Formula  Symmetry  Theory  Bandwidth of hyperbolic dispersion [eV]  Mean imaginary dielectric constant ε₂ due to interband transitions at wavelengths of 800 to 2500 nm
VMoRuPt  Pmmm  r²SCAN  0.00  40
Y₄Pd₃Ge  Pmm2, no. 25  r²SCAN  0.00  31
BaPtAl3  I4mm  r²SCAN  0.00  39
BaSr₂MgO  P4/mmm, no. 123  r²SCAN+rVV10  0.00  17
AgSe3  I4/mmm  r²SCAN  1.09  27
HfNi₆Al  P4/mmm, no. 123  r²SCAN  0.00  37
BaNiPdGa  R3m  r²SCAN  0.00  24
ordered Ba₀.₅Sr₀.₅Ag  Amm2, no. 38  r²SCAN  0.00  26
SrPdBi₂  Cmcm, no. 63  r²SCAN+rVV10  0.00  30
La₃Sc₇Pt₄  C2/m, no. 12  r²SCAN  0.00  39
LaHf₄Se₈  R3̄m, no. 166  r²SCAN+rVV10  0.81  3.3
Ca2Ag3ZnAl4  P-4m2  r²SCAN  0.00  25
SrIn  I4/mmm, no. 139  r²SCAN  0.08  31
Y₄Pd₃Sn  Pmm2, no. 25  r²SCAN  0.00  29
MgHf₄Zr₅  P4/mmm, no. 123  r²SCAN  0.00  39
Ce₂Zn₅Pb  Cmcm, no. 63  r²SCAN  0.00  36